Simulation summary

Q: What does DFT-PBEsol give for the (10-11) surface of TaCo6Si6 (P6/mmm) (10.9 Å film)?
A: The surface energy γ is 2.42 J/m2.